(221) FeRu$_3$ surface (space group Pm-3m) by r2SCAN => work function φ 4.57 eV
(0001) VCrCo$_2$Si$_2$ surface (space group P-62m) by r2SCAN => surface energy per unit area 2.43 J/m^2